According to HISS, O interstitial close to the Si(110)/SiO₂ interface (3.2 Å into the amorphous SiO2 from interface 1, bonded to 2 Si at charge 0, bonded to 1 H + 1 Si at charge -2) (remark: one site in one model; one charge is only metastable; its rebonding leaves an atom further out short of a bond; the defect moves or rebonds away from this site; not converged with the cell's size; the same calculation in HSE06 missed its lab check) has a transition level above valence band of Si (0/-2) of 1.81 eV and a transition level above valence band of Si (-1/-2) of 1.56 eV. At the HISS level, an O vacancy near the interface of HfSiO4 on Si(001) (0.8 Å into the amorphous HfSiO4 from interface 1, the upper (001) face of Si against HfSiO4, at a site bonded to 2 Si) (remark: one site in one model; a metastable level in HSE06; a nearby site is lower; a lower state of another sort isn't counted; a lower structure may be missing; the same calculation in HSE06 missed its lab check) shows a transition level above valence band of Si (+2/+1) of 0.05 eV.